Q: What does PBEsol on HSE06 geometries give for a magnesium vacancy next to magnesium-site scandium in rocksalt magnesium monoxide (charge +2, spin 3/2, about C2v symmetry, nucleus: O with 6 Mg at 2.09 to 2.13 Å, 5.12 Å from the atom with the most spin, mean of 2 alike)?
A: The ¹⁷O isotropic hyperfine coupling constant is -0.47 MHz, the ¹⁷O dipolar hyperfine coupling T (A∥ = a_iso + 2T) is -2.24 MHz, the oxygen-17 quadrupole coupling constant (QCC) is -0.86 MHz and the net unpaired spin inside the atomic Voronoi polyhedron is 0.048 electrons.

Task: estimate the r²SCAN on HSE06 geometries result for Te on O's site in bixbyite In2O3 [Ia-3] (charge +1, spin 1/2, about C1 symmetry, nucleus: O with 3 In at 2.18 to 2.22 Å and 1 Te at 2.25 Å, 2.25 Å from the atom with the most spin) (remark: this charge is never the stable one; in a test radical the isotropic part was over 25% off the all-electron value).
Answer: ¹⁷O isotropic hyperfine coupling constant -156 MHz and ¹⁷O dipolar hyperfine coupling T (A∥ = a_iso + 2T) -39.3 MHz

Task: estimate the r²SCAN on HSE06 geometries result for aluminum-site iridium in α-aluminum(III) oxide [R-3c, No. 167] (charge -1, spin 1/2, about C1 symmetry, nucleus: O with 3 Al at 1.78 to 1.93 Å and 1 Ir at 2.27 Å, 2.27 Å from the atom with the most spin) (remark: in a test radical the isotropic part was over 25% off the all-electron value).
Answer: ¹⁷O isotropic hyperfine coupling constant -119 MHz and ¹⁷O dipolar hyperfine coupling T (A∥ = a_iso + 2T) -20.6 MHz

Task: estimate the PBEsol on HSE06 geometries result for zirconium-site magnesium next to oxygen-site carbon in monoclinic zirconium(IV) oxide [P2_1/c, No. 14] (charge 0, spin 1, on the O site with 3 Zr at a mean 2.09 Å, about C1 symmetry, nucleus: O with 4 Zr at 2.11 to 2.32 Å, 2.61 Å from the atom with the most spin).
Answer: ¹⁷O isotropic hyperfine coupling constant -12.0 MHz, ¹⁷O dipolar hyperfine coupling T (A∥ = a_iso + 2T) -3.16 MHz, oxygen-17 quadrupole coupling constant (QCC) -0.89 MHz and net unpaired spin inside the atomic Voronoi polyhedron 0.049 electrons